DFT results

Q: What does DFT-r2SCAN give for Ti4CuSi4 in C2/m, No. 12?
A: The formation energy from the elements is -0.71 eV atom⁻¹.

Q: What does DFT-r2SCAN give for Sr10N5BrCl4 in R-3m, No. 166?
A: The formation energy from the elements is -1.65 eV atom⁻¹.

Q: What does DFT-r2SCAN give for Ag3BiF8 in P2?
A: The formation energy from the elements is -1.61 eV atom⁻¹.

Task: estimate the DFT-r2SCAN result for Am4Pd3Au in Pmm2, No. 25.
Answer: formation energy from the elements -0.69 eV atom⁻¹

Q: What does DFT-r2SCAN give for HfTi2Ni4As4 in Pm?
A: The formation energy from the elements is -0.77 eV atom⁻¹.

Task: estimate the DFT-r2SCAN result for La2Ni3AgSi4 in P-4m2, No. 115.
Answer: formation energy from the elements -0.67 eV atom⁻¹

Task: estimate the DFT-r2SCAN result for Sc5TiCo6 in Cmmm, No. 65.
Answer: formation energy from the elements -0.32 eV atom⁻¹

Task: estimate the DFT-r2SCAN result for Fr4Be3O5 in C2/c.
Answer: formation energy from the elements -2.05 eV atom⁻¹